Crystal & Space group & Case & Functional & Remark & Result \\
\hline
12H-CdI2 & P-3m1 & sheet, 1 layer & rev-vdW-DF2 & - & ΔE$_f$ -0.80 eV atom⁻¹ \\
FeIr$_5$(010) slab & Cm, monoclinic & 6.8 Å film & DFT-HSE06 & - & WF 4.66 eV \\
Ag$_2$SnSe$_2$Te & Cm, monoclinic & - & DFT-HSE06 & - & theoretical widest gap in the density of states around E$_F$ 0.757 eV; theoretical ε(lowest unoccupied) − ε(highest occupied) 0.757 eV \\
NiPtAl & Pnma, orthorhombic & - & DFT-HSE06 & - & density of states within about 0.4 eV of the Fermi energy 0.354 states/eV per atom \\
Cd$_2$Zn$_2$SeTe$_3$ & P-4m2, tetragonal & - & rev-vdW-DF2 & - & theoretical widest gap in the density of states around E$_F$ 0.591 eV; theoretical ε(lowest unoccupied) − ε(highest occupied) 0.591 eV \\
CaPt$_3$B & Pm, monoclinic & neutral B-on-Pt antisite (B$_\text{Pt}$) (12-fold site), 30-atom cell & HSE03 & - & density of states within about 0.4 eV of the Fermi energy 0.251 states/eV per atom \\
TaAsO$_5$(100) slab & P4/n, tetragonal & 16.6 Å film & DFT-HSE06 & - & ionization energy 8.88 eV \\
Rh$_4$ZnGe$_2$ & P4/mmm, tetragonal & neutral interstitial N atom (N$_\text{i}$), 28-atom cell & DFT-r2SCAN & - & density of states within about 0.4 eV of the Fermi energy 0.289 states/eV per atom \\
Ti$_5$Ru$_4$Rh(110) slab & P4/mmm, tetragonal & 4.3 Å film & DFT-HSE06 & - & density of states within about 0.2 eV of the Fermi energy 0.527 states/eV per atom \\
AgHg$_2$TlS$_4$ & I-42m, tetragonal & - & DFT-r2SCAN & - & a-axis length 5.940 Å; lattice parameter c 11.74 Å \\
Tl$_2$HgGeTe$_4$(100) slab & I-42m, tetragonal & 12.5 Å film & DFT-PBEsol & - & ionization energy 4.97 eV \\
Hf2Rh2In & P4/mbm & (101) surface, 10.3 Å film & DFT-r2SCAN & - & nearest-neighbor distance averaged over all atoms 2.646 Å; geometric slab thickness excluding atomic radii 9.425 Å; shortest interatomic distance d$_{min}$ 2.487 Å \\
HfTi$_3$Zn$_4$ & P4/mmm, tetragonal & neutral Hf monovacancy (V$_\text{Hf}$), 32-atom cell, from the pure elements & DFT-r2SCAN & - & energy of formation 1.88 eV \\
CaPbTi2O6 & Amm2 & - & HISS & - & theoretical widest gap in the density of states around E$_F$ 4.497 eV; theoretical ε(lowest unoccupied) − ε(highest occupied) 4.497 eV \\
TaS2 & R-3m & Na substituting for Ta, 1 in 8 & HISS & - & density of states within about 0.4 eV of the Fermi energy 0.264 states/eV per atom \\
Ti2Ag3 & I4/mmm & - & DFT-r2SCAN & - & a-axis length 3.400 Å; lattice parameter c 14.86 Å; mass density 8.108 g/cm³; nearest-neighbor distance averaged over all atoms 2.825 Å; average distance between Ag and its 14 nearest neighbours 3.011 Å \\
SrLaCuTe$_3$ & P2$_1$/m, monoclinic & - & DFT-PBEsol & doubtful & orientationally averaged effective hole mass (harmonic average) 0.653 m_0 \\
CoNiCuAl$_3$(110) slab & P4mm, tetragonal & 4.1 Å film & PBEsol+SOC & - & WF 4.79 eV \\
BiSbSeTe$_2$ & Cm, monoclinic & 2D sheet, 1 layer & PBE0@PBE & - & theoretical band gap 1.78 eV \\
MgLa$_2$GeO$_6$ & R-3, rhombohedral & Ge-site Si (Si$_\text{Ge}$), 1 in 4 & DFT-HSE06 & - & substitution energy E$_{sub}$ -3.15 eV \\
LaCuO$_3$ & Imma, orthorhombic & neutral interstitial O (O$_\text{i}$), 40-atom cell, from the pure elements & MACE-MPA-0 (machine-learned potential) & - & energy of formation 3.04 eV \\
Ag$_2$Al(100) slab & C2/m, monoclinic & 14.8 Å film & DFT-r2SCAN & - & nearest-neighbor distance averaged over all atoms 2.727 Å; geometric slab thickness excluding atomic radii 13.79 Å; shortest interatomic distance d$_{min}$ 2.647 Å \\
Sr$_2$BN$_2$F & Pnma, orthorhombic & Sr-site Lu (Lu$_\text{Sr}$) (9-fold site), 1 in 16 & DFT-r2SCAN & - & a-axis length 9.687 Å; cell length b 3.908 Å; lattice parameter c 10.30 Å; average of the 9 shortest interatomic distances from the doping site 2.502 Å; volume change per atom -0.755 % \\
Hf$_3$N & R-3c, rhombohedral & Hf-site Ti (Ti$_\text{Hf}$), 1 in 24 & DFT-HSE06 & - & density of states within about 0.4 eV of the Fermi energy 0.476 states/eV per atom \\
trichromium silicide & Pm-3n, cubic & Si-site Ag (Ag$_\text{Si}$), 1 in 8 & r2SCAN+rVV10 & - & substitution energy E$_{sub}$ 4.08 eV \\
Co5Cu3 & Fmm2 & neutral Co vacancy (next to 7 Co and 5 Cu), 32-atom cell & DFT-PBEsol & - & mean outward displacement of first-shell atoms from the defect site -0.019 Å; maximum displacement of a host atom from its unrelaxed position 0.053 Å \\
dizirconium carbide & P-3m1, trigonal & Zr-site Ti (Ti$_\text{Zr}$), 5.56% Ti & TM & - & density of states within about 0.4 eV of the Fermi energy 0.811 states/eV per atom \\
Pd2Sn & Pnma & Au substituting for Sn, 1 in 8 & r2SCAN-L & - & density of states within about 0.4 eV of the Fermi energy 0.329 states/eV per atom \\
W$_2$Sn$_2$S$_7$Se & Cm, monoclinic & neutral S monovacancy (V$_\text{S}$) (site 5 of 5), 36-atom cell & DFT-PBEsol & - & density of states within about 0.4 eV of the Fermi energy 0.318 states/eV per atom \\
Ca$_5$Ir$_3$S$_4$O$_8$ & Amm2, orthorhombic & - & vdW-DF-cx & doubtful: it includes the strain energy of another functional's geometry & ΔE$_f$ -1.78 eV atom⁻¹ \\
Nb$_4$W$_3$Mo$_4$ & - & (110)-cut slab, about 9 Å thick (on the ordered crystal's own axes), with Ta for the outermost W & DFT (LDA) & - & WF 4.05 eV \\
NaSrLaF$_6$ & P3, trigonal & neutral F monovacancy (V$_\text{F}$) (next to 8 F, 2 La, 1 Na and 1 Sr), 27-atom cell & TASK & - & theoretical widest gap in the density of states around E$_F$ 6.235 eV; theoretical ε(lowest unoccupied) − ε(highest occupied) 2.126 eV \\